We ran DFT-LDA on the MnW$_{3}$V$_{4}$(110) surface in #123 (t$_{film}$ = 8.5 Å) (remark: doubtful: it includes the strain energy of another functional's geometry) and found that its surface energy per unit area is 3.47 J/m^2.
We ran WC on the ScNaCs$_{2}$H$_{6}$(110) surface in #225 (t$_{film}$ = 12.5 Å) and found that its surface energy per unit area is 0.33 J/m^2.
We ran PET-OMat-S (machine-learned potential) on the AlCo$_{2}$Zr$_{2}$(100) surface in #127 (t$_{film}$ = 3.4 Å) and found that its surface energy per unit area is 1.73 J/m^2.
We ran HSE06 hybrid DFT on the LaO$_{2}$(010) surface in #12 (t$_{film}$ = 4.1 Å) and found that its surface energy per unit area is 0.88 J/m^2.
When the ordered PbSe$_{0.4}$Te$_{0.6}$(11$\bar{2}$0) surface in #166 (t$_{film}$ = 8.9 Å) is calculated with PET-MAD-S 1.6 (machine-learned potential), the surface energy per unit area is 0.27 J/m^2.
We ran DFT-LDA on the RhSrAs(11$\bar{2}$0) surface in #194 (t$_{film}$ = 4.2 Å) (remark: doubtful: it includes the strain energy of another functional's geometry) and found that its surface energy per unit area is 1.23 J/m^2.
When the CoW(10$\bar{1}$0) surface in #166 (t$_{film}$ = 6.2 Å) is calculated with HSE06 hybrid DFT (remark: doubtful: it includes the strain energy of another functional's geometry), the surface energy per unit area is 3.01 J/m^2.
We ran PET-OMat-S (machine-learned potential) on the (0001) surface of VSn2 in P6422 (9.7 Å film) and found that its surface energy per unit area is 0.70 J/m^2.